Ti2Co2CuAl5 [P4/mbm] / DFT-r2SCAN / first-neighbor distance r(Co–Al) 2.38 Å / first-neighbor distance r(Ti–Co) 2.51 Å / first-neighbor distance r(Cu–Al) 2.68 Å
SrVSi2O6 [C2/c, no. 15] / DFT-HSE06 / theoretical energy gap 3.5 eV
LiAcZr2N4 [Cmcm] / DFT-r2SCAN / mean atomic volume 13 A^3/atom
CsNbBr3Cl3 [R3m] / r2SCAN+rVV10 / mean net atomic charge of Cs from Bader analysis 0.87 e / mean net atomic charge of Nb from Bader analysis 2.33 e / mean net atomic charge of Br from Bader analysis -0.50 e / mean net atomic charge of Cl from Bader analysis -0.56 e
C3H7FeN2O2S [P-1, no. 2] / r2SCAN+rVV10 / energy above the ground-state hull 386 meV atom⁻¹ / cohesive energy 4.14 eV atom⁻¹ / D_calc 1.89 g cm⁻³
CsAsS2 [C2/c, no. 15] / r2SCAN+rVV10 / first-neighbor distance r(As–S) 2.24 Å / first-neighbor distance r(Cs–S) 3.49 Å
BaV13O18 [P1, no. 1] / r2SCAN+U / hole effective mass m_h* at 41° from the b* axis 8.4 m_e / hole effective mass m_h* at 45° from [100] 17 m_e / valence-band hole effective mass at an angle of 35° to the reciprocal axis c* 38 m_e
Ca2Mg3Au2Ga [Cm, no. 8] / DFT-r2SCAN / mean atomic volume 23 A^3/atom